Simulation summary

Calculations on ScRb3Te3 [C2/m, monoclinic] with r2SCAN yield a density of 3.51 g/cm³, an energy above competing phases of -13 meV/atom and a cohesive energy of 3.24 eV/atom.

Calculations on molybdenum monocarbide [Pm-3m, cubic] with r2SCAN yield a density of 7.26 g/cm³, an energy above competing phases of 876 meV/atom, a cohesive energy of 5.91 eV/atom and a states at Fermi level of 0.64 per eV per atom. When MoC (phase not stated) is measured, the density is 8.88 g/cm³ (X-ray).

With r2SCAN, we obtain for Fe3TlTe3 [P21/m, monoclinic] a density of 7.35 g/cm³, a cohesive energy of 3.40 eV/atom and a states at Fermi level of 0.674 per eV per atom.

With r2SCAN+rVV10, we obtain for Cs2ZnSnTe4 [Fddd] a density of 4.90 g/cm³, an energy above competing phases of 9 meV/atom and a cohesive energy of 2.89 eV/atom.

Calculations on Sc3C2O [Immm, orthorhombic] (spin polarization neglected) with r2SCAN yield a density of 3.97 g/cm³ and a states at Fermi level of 0.366 per eV per atom.

With r2SCAN, we obtain for Ta2Sc5C4N3 [R-3m, rhombohedral] a density of 6.94 g/cm³, an energy above competing phases of 11 meV/atom, a cohesive energy of 7.16 eV/atom and a states at Fermi level of 0.10 per eV per atom.

Calculations on Mo2Nb2C3 [Cmmm, orthorhombic] with r2SCAN yield a density of 8.26 g/cm³, a cohesive energy of 7.07 eV/atom and a states at Fermi level of 0.424 per eV per atom.

Calculations on TaRe [Pm-3m] with r2SCAN yield a density of 18.84 g/cm³, a cohesive energy of 8.26 eV/atom and a states at Fermi level of 0.207 per eV per atom.

Calculations on ZrCaSiF2 [P3m1, trigonal] with r2SCAN yield a density of 3.78 g/cm³, an energy above competing phases of 590 meV/atom and a cohesive energy of 5.19 eV/atom.

With r2SCAN+rVV10, we obtain for Tl2SiTe4 [P21/c, monoclinic] a density of 6.61 g/cm³, an energy above competing phases of -1 meV/atom and a cohesive energy of 3.02 eV/atom.

Calculations on Tc2Y [Pnnm, orthorhombic] with r2SCAN yield a density of 8.53 g/cm³, an energy above competing phases of 30 meV/atom, a cohesive energy of 5.69 eV/atom and a states at Fermi level of 0.98 per eV per atom.

Calculations on NdNi2Sb2 [I4/mmm] with r2SCAN yield a density of 8.37 g/cm³, an energy above competing phases of 43 meV/atom and a states at Fermi level of 0.35 per eV per atom.

Calculations on Cu2Y [Imma, orthorhombic] with PBEsol yield a density of 6.98 g/cm³, an energy above competing phases of -19 meV/atom and a states at Fermi level of 0.58 per eV per atom.

With r2SCAN, we obtain for MoCoB [Pnma] a density of 9.11 g/cm³, an energy above competing phases of 5 meV/atom, a cohesive energy of 5.90 eV/atom and a states at Fermi level of 0.26 per eV per atom.

With r2SCAN, we obtain for Re2WZrN6 [R3, rhombohedral] a density of 10.80 g/cm³, an energy above competing phases of 310 meV/atom, a cohesive energy of 6.16 eV/atom and a states at Fermi level of 0.38 per eV per atom.

Calculations on Pt2Fe2O7 [C2/c, monoclinic] with r2SCAN+U yield a density of 8.86 g/cm³ and an energy above competing phases of 70 meV/atom.

With r2SCAN, we obtain for TaHoB4 [P6/mmm, hexagonal] a density of 10.55 g/cm³, an energy above competing phases of -82 meV/atom and a states at Fermi level of 0.14 per eV per atom.

Calculations on chalcopyrite zinc silicon phosphide with r2SCAN+rVV10 yield a density of 3.44 g/cm³, an energy above competing phases of -161 meV/atom and a cohesive energy of 3.79 eV/atom. When it is measured, the density is 3.39 g/cm³ (X-ray).

With r2SCAN, we obtain for NiTiGe [Pnma, orthorhombic] a density of 7.23 g/cm³, an energy above competing phases of 48 meV/atom, a cohesive energy of 5.11 eV/atom and a states at Fermi level of 0.12 per eV per atom. As measured, it has a density of 7.11 g/cm³ (NiTiSi type, 293 K, X-ray density, X-ray diffraction).

With r2SCAN, we obtain for Nb4C3O2 [Cm, monoclinic] a density of 6.80 g/cm³, an energy above competing phases of 210 meV/atom, a cohesive energy of 7.18 eV/atom and a states at Fermi level of 0.25 per eV per atom.

Calculations on Be2FeSi [F-43m, cubic] with r2SCAN yield a density of 4.42 g/cm³, an energy above competing phases of 256 meV/atom, a cohesive energy of 4.19 eV/atom and a states at Fermi level of 0.52 per eV per atom.

With r2SCAN+D4, we obtain for AuSbSe [Pca21] a density of 8.33 g/cm³ and an energy above competing phases of 25 meV/atom.

Calculations on OsGeSi [Cmce, orthorhombic] with r2SCAN yield a density of 10.75 g/cm³, an energy above competing phases of 72 meV/atom and a cohesive energy of 5.72 eV/atom.

With r2SCAN, we obtain for TlBaP [Pnma, orthorhombic] a density of 6.54 g/cm³, an energy above competing phases of 27 meV/atom and a cohesive energy of 3.30 eV/atom.

Calculations on SnMgO2F2 [Pmma, orthorhombic] with r2SCAN yield a density of 5.06 g/cm³, an energy above competing phases of 24 meV/atom and a cohesive energy of 4.90 eV/atom.

With vdW-DF3-opt2, we obtain for Sn2InAs2 [R-3m, rhombohedral] a density of 6.47 g/cm³, an energy above competing phases of 22 meV/atom and a states at Fermi level of 0.32 per eV per atom.

Calculations on ZnW2V2Ti2 [I4/mmm, tetragonal] with r2SCAN yield a density of 9.96 g/cm³, an energy above competing phases of 42 meV/atom, a cohesive energy of 5.24 eV/atom and a states at Fermi level of 1.07 per eV per atom.

Calculations on ScHf2N3 [P63mc] with r2SCAN yield a density of 10.67 g/cm³, an energy above competing phases of 2 meV/atom, a cohesive energy of 7.23 eV/atom and a states at Fermi level of 0.14 per eV per atom.

With r2SCAN, we obtain for PrOs4P12 [Im-3] a density of 7.94 g/cm³, an energy above competing phases of 11 meV/atom and a states at Fermi level of 0.28 per eV per atom.

Calculations on WSc2B6 [P6/mmm, hexagonal] with r2SCAN yield a density of 6.74 g/cm³, an energy above competing phases of 39 meV/atom, a cohesive energy of 6.71 eV/atom and a states at Fermi level of 0.11 per eV per atom.

Calculations on GaCsTe2 [C2/m, monoclinic] with r2SCAN+rVV10 yield a density of 4.74 g/cm³, an energy above competing phases of 33 meV/atom and a cohesive energy of 3.07 eV/atom.

Calculations on Be3P2 [I-42d] with r2SCAN yield a density of 2.24 g/cm³, an energy above competing phases of -93 meV/atom and a cohesive energy of 3.97 eV/atom. When Be3P2 (α, Ia-3) is measured, the density is 2.25 g/cm³.